DFT results

Calculations on the extrinsic stacking fault (ESF) on (111) in InP [F-43m, no. 216] with LDA on r2SCAN geometries yield a −eΔφ across the fault, going toward the cation face (φ = electrostatic potential) of 0.016 eV.